{"formula": "orthorhombic Sn3Se3S", "sg": "No. 63", "xc": "r²SCAN+rVV10", "theoretical band gap with spin-orbit coupling [eV]": 0.00}
{"formula": "IrCu2Zn5", "sg": "I4/mmm", "xc": "r²SCAN", "theoretical band gap with spin-orbit coupling [eV]": 0.00}
{"formula": "monoclinic Sn4AsSeS2", "sg": "No. 10", "xc": "r²SCAN+rVV10", "theoretical band gap with spin-orbit coupling [eV]": 0.00}
{"formula": "cubic WCrMnGa", "sg": "No. 216", "xc": "r²SCAN", "theoretical band gap with spin-orbit coupling [eV]": 0.00}
{"formula": "monoclinic NiPtSe4", "sg": "No. 10", "xc": "r²SCAN+rVV10", "theoretical band gap with spin-orbit coupling [eV]": 0.00}
{"formula": "tetragonal Cu6MnTaTe8", "sg": "No. 115", "xc": "r²SCAN+rVV10", "theoretical band gap with spin-orbit coupling [eV]": 0.00}
{"formula": "tetragonal Sr2Pd4AgSb3", "sg": "No. 115", "xc": "r²SCAN", "theoretical band gap with spin-orbit coupling [eV]": 0.00}
{"formula": "orthorhombic WMo3", "sg": "No. 71", "xc": "r²SCAN", "theoretical band gap with spin-orbit coupling [eV]": 0.00}